Simulation summary

Mg3AlGaSe6 (R3m) was studied in MACE-MPA-0 (machine-learned potential), where its average volume per atom equals 25.3 A^3/atom. Within AM05, HgTlAlSeTe3 (P1) is found to have a calculated direct band gap of 0.383 eV. Within DFT (PBEsol), SrAlLaIn (P4mm) is found to have a product of resistivity and electron mean free path in the ab plane of 23.07 10⁻¹⁶ Ω m², a (ρλ)_c of 14.45 10⁻¹⁶ Ω m², a Hill-averaged Poisson ratio of 0.269, an isotropic aggregate VP of 3.674 km/s, a polycrystalline shear wave velocity of 2.066 km/s and an elastic-constant Debye temperature TD of 222.2 K. Mg2Ti4CN (P-3m1) was studied in rev-vdW-DF2, where its ΔHf equals -0.77 eV/atom. Within DFT (r2SCAN), VTa2W3 (P4/mmm) is found to have a ΔHf of -0.06 eV/atom. Within hybrid DFT (HSE06), TiV5 (C2/m) (remark: doubtful: it relaxed to a cell whose proportions differ from the given one's by over 8%) is found to have a ΔHf of 0.04 eV/atom. B2NP (P-4m2) (at 4 GPa) was studied in DFT (PBEsol), where its average volume per atom equals 8.5 A^3/atom. ZrTi2AgN (P4/mmm) (+2% uniaxial strain along [110], other dimensions held) was studied in DFT (r2SCAN), where its mean nearest-neighbour (NN) spacing equals 2.291 Å, its minimum distance from Ag to its nearest neighbors equals 2.937 Å and its longest Ag–neighbour distance in the first coordination sphere equals 3.058 Å. ZnCd3Te4 (R3m) was studied in DFT (PBEsol), where its ΔHf equals -0.37 eV/atom. Sc2In2GaN5 (R3m) was studied in DFT (r2SCAN), where its lowest optical-branch frequency at the BZ center (negative for an imaginary mode) equals 78.13 cm^-1 and its κL (⊥ c, 300 K) equals 5.503 W/m·K. Within PET-MAD-S 1.6+D3(BJ) (machine-learned potential), CsK2InCl6 (R3) is found to have a lowest optical-branch frequency at the BZ center (negative for an imaginary mode) of 36.26 cm^-1. LaCuSnS3 (P21/m) (+2% biaxial strain in the (001) plane) was studied in r2SCANh, where its calculated band gap equals 2.02 eV. VPdSi (P63mc) (on the lattice of VCoSi) was studied in TM, where its density of electronic states g(E) within roughly 0.2 eV on either side of the Fermi level equals 0.985 states/eV per atom. Pb2CdSnTe4 (R3m) (+2% uniaxial strain along [0001]) was studied in SevenNet-l3i5 (machine-learned potential), where its average volume per atom equals 33.3 A^3/atom. Within SevenNet-l3i5 (machine-learned potential), Ta4BN (I-4m2) is found to have a bulk modulus of 223 GPa. Ti3Ir2PtAl3 (P-62m) was studied in DFT (PBEsol), where its elastic stiffness coefficient c33 equals 231.5 GPa, its elastic stiffness coefficient c44 equals 96.26 GPa, its Hill-averaged Poisson ratio equals 0.304, its isotropic aggregate VP equals 5.513 km/s, its polycrystalline shear wave velocity equals 2.928 km/s and its elastic-constant Debye temperature TD equals 393.9 K.